Simulation summary

compound	symmetry	system	method	remark	energy relative to the R3m order [meV/atom]
rhombohedral InBi3S6	R-3m, no. 166	R-3m order with 0% unlike pairs	rev-vdW-DF2	-	5.783
rhombohedral AlGa3N3P	R3m, no. 160	Cm order with 50% unlike pairs	HSE12	doubtful: it includes the strain energy of another functional's geometry	-0.009
orthorhombic ordered Cd0.25Zn0.75Se0.75Te0.25	Ima2, no. 46	-	LDA	doubtful: it includes the strain energy of another functional's geometry	2.231
rhombohedral Pb7Se3Te4	R-3m, no. 166	R-3m order with 43% unlike pairs	MS2	doubtful: it includes the strain energy of another functional's geometry	-0.231